| formula | system | functional | remark | ΔE_sw (switching barrier) [meV per formula unit] |
|---|---|---|---|---|
| polar orthorhombic (Pca21) HfO2 with Sr on 6.25% of the cation sites and W on 6.25% of the cation sites | stress-free, one quasi-random Hf28Sr2W2O64 cell, lowest unconstrained path found for polarization reversal in 32 formula units | LDA | not checked against measurements; the saddle is unconfirmed | 24.0 |
| polar orthorhombic (Pca21) Hf0.25Zr0.75O2 with Si on 6.25% of the cation sites | stress-free, one quasi-random Zr23Hf7Si2O64 cell, lowest unconstrained path found for polarization reversal in 32 formula units | GGA-PBEsol | not checked against measurements; a more distorted form of the stress-free polar phase is lower; the path passes a structure below both polar states | 4.5 |
| wurtzite AlN co-doped with Zn (8.33% of cation sites) and Sn (8.33% of cation sites) | stress-free, single Al₄₀Zn₄Sn₄N₄₈ special quasirandom structure, lowest-barrier path found without constraints for polarization reversal in 48 formula units | HSE06 on r2SCAN+rVV10 geometries | not checked against measurements | 89.6 |
| wurtzite ZnO with Na on 16.7% of the cation sites and In on 16.7% of the cation sites | stress-free, one quasi-random Zn32Na8In8O48 cell, lowest unconstrained path found for polarization reversal in 48 formula units | HSE06 on r2SCAN+rVV10 geometries | not checked against measurements | 43.2 |